Calculated properties

In4Bi3SbO8 (R-3m); HSE06 (remark: doubtful: it includes the strain energy of another functional's geometry); excess enthalpy over a mechanical mixture of R-3m InBiO2 and R-3m InSbO2: -4.066 meV/atom